| crystal | symmetry | system | lab value | theory | result |
|---|---|---|---|---|---|
| Ca<sub>3</sub>MoO<sub>6</sub> | R3 | - | - | r²SCAN+rVV10 | volumetric mass density 3.95 g/cm3; formation energy with respect to competing phases 28 meV/atom; cohesive energy 5.94 eV per atom |
| Sr3Fe3NbSi2O14 | P321 | - | - | HSE | calculated direct gap E<sub>g</sub>^dir 4.34 eV; volumetric mass density 4.32 g/cm3; formation energy with respect to competing phases 2 meV/atom |
| ordered Sc<sub>0.125</sub>Al<sub>0.875</sub>N | Cm | - | - | r²SCAN | bulk elastic modulus 199 GPa |
| Ag<sub>2</sub>PdP<sub>2</sub>O<sub>7</sub> | C2/c | - | - | HSE | calculated band gap 3.21 eV |
| Cu<sub>3</sub>RuO<sub>6</sub> | R-3 | neutral Va<sub>O</sub> | - | r²SCAN | change in net spin moment caused by a single vacancy -2.29 Bohr magnetons |
| ordered Mg<sub>0.5</sub>Cd<sub>0.5</sub>Te(112) surface | P-4m2 | - | - | r²SCAN | surface energy σ 0.33 J m⁻² |
| CdSiN<sub>2</sub> | Pmc2<sub>1</sub> | - | - | r²SCAN | bulk elastic modulus 187 GPa |
| MgTaPt<sub>6</sub> | P4/mmm | - | - | r²SCAN | volume per atom 15.4 Å^3/atom |
| InSbSe3 | Cmc21 | - | - | r²SCAN+rVV10 | volume per atom 26.8 Å^3/atom |
| Ti<sub>3</sub>WC<sub>4</sub> | R-3m | - | - | r²SCAN | bulk elastic modulus 293 GPa |
| AgPtAsS<sub>2</sub> | Cmc2<sub>1</sub> | - | - | r²SCAN | net magnetic moment μ 0.00 μ_B/atom |
| SrPbLa8Si6O26 | P3 | - | - | HSE | calculated band gap 6.07 eV |
| Ruddlesden-Popper Ca<sub>3</sub>Ti<sub>2</sub>O<sub>7</sub> | - | - | formation enthalpy = -3950.5 kJ/mol (298 K) | HSE | formation energy from the elements -3.23 eV per atom |
| NaCl-type strontium monoxide(100) surface | - | - | - | r²SCAN+rVV10 | surface energy σ 0.76 J m⁻² |
| ordered AlSb<sub>0.75</sub>As<sub>0.25</sub> | I-42m | - | - | r²SCAN+rVV10 | net magnetic moment μ 0.00 μ_B/atom |
| CuNb3O8 | P21/c | - | band gap = 1.3 eV (300 K) | HSE | calculated band gap 1.75 eV |
| CrMnPt6 | P4/mmm | neutral Mn vacancy, Mn-rich | - | r²SCAN | defect formation enthalpy ΔH<sub>f</sub> 2.58 eV |
| yttrium hypocarbide electride | - | - | - | r²SCAN+rVV10 | shear elastic modulus 31 GPa; modulus of elasticity in tension 80 GPa |
| ScHf<sub>3</sub>N<sub>4</sub> | Cmmm | - | - | r²SCAN | volume per atom 11.5 Å^3/atom |
| Sr<sub>2</sub>PtAs<sub>2</sub> | Cmc2<sub>1</sub> | - | - | r²SCAN | volumetric mass density 6.72 g/cm3; formation energy with respect to competing phases 32 meV/atom; cohesive energy 4.19 eV per atom |
| InSnSe | R-3m | orbitals: In Se Sn | - | r²SCAN+rVV10 | In-s character of the states at the Fermi energy in an isolated layer 16 %; monolayer In(p) PDOS fraction at E<sub>F</sub> 6 %; Se-s character of the states at the Fermi energy in an isolated layer 4 %; monolayer Se(p) PDOS fraction at E<sub>F</sub> 12 %; Sn-s character of the states at the Fermi energy in an isolated layer 0.00 %; monolayer Sn(p) PDOS fraction at E<sub>F</sub> 60 % |
| GeAs<sub>4</sub>Te<sub>7</sub> | P-3m1 | - | - | r²SCAN with spin-orbit coupling | signed inversion gap at the r2SCAN level (positive if normal, negative if inverted) 0.23 eV |
| rock-salt magnesium monosulfide | - | - | - | r²SCAN+rVV10 | shear elastic modulus 59 GPa; modulus of elasticity in tension 143 GPa |
| La2Pt4B | P21/m | (10-2) surface | - | GGA-PBEsol | work function φ 3.35 eV |